Simulation summary

Calculations on a monoclinic CuAl(10-1)/cubic CaS(100) stack, fit 2 with r2SCAN+rVV10 (remark: this method failed a lab check: work of separation) yield an ideal work of separation of 1.12 J m-2.
With r2SCAN+rVV10 with HSE06 band edges, we obtain for P-3m1 SrZn2As2(0001) on Fm-3m ZrO2(111) a VBO (SrZn2As2 − ZrO2) of 4.02 eV and a CBO (SrZn2As2 − ZrO2) of 0.115 eV.
With r2SCAN+rVV10, we obtain for V(110) in contact with Y2SiO5(001) a metal–substrate distance of 1.45 Å.
With r2SCAN with HSE06 band edges, we obtain for the InGaAs2(110)–Pd interface (remark: this method failed a lab check: a barrier's change between two contacts on one III–V crystal; this method failed a lab check: a barrier's change between two nitrides or other such compounds on Si or Ge) a φ_Bn of 0.0690 eV and a φ_Bp of 0.450 eV.
Calculations on Fm-3m HfN(100) on I4/mmm TiAl3(001) with r2SCAN+rVV10 yield an ideal work of separation of 2.56 J m-2, a minimum atom–atom distance between film and substrate of 2.29 Å and a contact potential V_c of -2.17 eV.
With r2SCAN meta-GGA, we obtain for the (102) surface of Hf2Ta4N3 (P42/mnm) a γ_surf of 2.5 J m-2.
Calculations on a cubic Ir(100)/tetragonal LaOCl(001) stack with r2SCAN+rVV10 (remark: this method failed a lab check: work of separation) yield an ideal work of separation of 0.777 J m-2.
Calculations on a cubic NaCl(100)/cubic SrF2(110) stack with r2SCAN+rVV10 yield an ideal work of separation of 0.626 J m-2, a minimum atom–atom distance between film and substrate of 2.38 Å and an interface dipole barrier of 1.62 eV.
With r2SCAN meta-GGA, we obtain for Ti4GaC3 (P63/mmc) a formation energy per atom of -0.9 eV per atom.
With r2SCAN+rVV10 with HSE06 band edges, we obtain for monolayer GaS on VS2 (remark: this method failed a lab check: a barrier's change between two contacts, against spectra) a φ_Bn of 1.92 eV and a φ_Bp of 1.35 eV.
Calculations on the orthorhombic V2MoO8(010)/rhombohedral Al2O3(0001) interface with r2SCAN+rVV10 with HSE06 band edges yield a VBO (V2MoO8 − Al2O3) of -0.739 eV and a CBO (V2MoO8 − Al2O3) of -6.99 eV.
With r2SCAN+rVV10 with HSE06 band edges, we obtain for the cubic SrCl2(111)/rhombohedral Bi2Te3(0001) interface a VBO (SrCl2 − Bi2Te3) of -2.46 eV and a CBO (SrCl2 − Bi2Te3) of 3.92 eV.